At the TASK level, an O vacancy with added 2 F near the interface of monoclinic HfO2(001) on amorphous SiO2 (5.9 Å into the monoclinic HfO2 from interface 1) (remark: one site in one model; shallow levels aren't counted; its depth differs with its charge) shows a lowest-formation-energy charge state at the VBM of monoclinic HfO<sub>2</sub> of 2 e and a thermodynamically stable charge q with E<sub>F</sub> at E<sub>C</sub> of monoclinic HfO<sub>2</sub> of -2 e.